DFT results

Cu2TeI6 in R-3 by rVV10 => bulk modulus K 20 GPa